DFT results

revPBE run on Mg2PdZn (space group P4/mmm, tetragonal) (remark: doubtful) finished: mean Fermi velocity = 9.752 10⁵ m/s